DFT results

At the r²SCAN level, the (001) surface of YCu3O6 (No. 12) shows an adsorption energy of H2O by r2SCAN of -0.78 eV.
According to r²SCAN, LaN2 (No. 15) has a volume of 14.7 Å³/atom.
At the r²SCAN level, the (110) surface of ScNiAl (No. 63) (ISPIN = 1) shows a surface energy of 1.76 J/m2.
According to r²SCAN, Ti3Si (No. 63) (ISPIN = 1) has a volume of 15.5 Å³/atom.
At the r²SCAN level, CaHg2 (No. 191) shows a formation energy of -0.53 eV/atom. Experiment gives CaHg2 (phase not stated) a formation enthalpy of -169 kJ/mol (298 K, Knudsen effusion mass spectrometry).
According to r2SCAN+D4, Li2H4TeO6 (No. 15) has a volume of 8.3 Å³/atom.
At the RPBE level, the (01-15) surface of In3Te2 (R-3m) shows a work function of 4.31 eV.
According to HSE06 with spin-orbit coupling, LuHf2Pt3Sn2Bi (No. 119) has an excess of the least direct gap over the band gap by HSE06 with spin-orbit coupling of 0.00 eV and a narrowing of HSE06's band gap by spin-orbit coupling of 0.10 eV.
At the r²SCAN level, BaLaY4O8 (No. 11) shows a density of 5.97 g/cm³, an energy above competing phases of 64 meV/atom, a cohesive energy of 6.79 eV/atom and a states at Fermi level of 0.12 per eV per atom.
At the HSE level, K6Si2H5S4F (No. 4) shows a formation energy of -0.98 eV/atom.
According to r²SCAN, the (001) surface of Ca3Mo2O9 (No. 62) has a surface energy of 0.39 J/m2.
According to r²SCAN, C at an interstitial site (C(i)) in Ni4GeAs (No. 31) has a binding energy of one added C atom of -2.45 eV, a volume that one added C atom takes up of 9.9 Å³ and a change of the cell's net moment with one C atom added of 0.00 μB.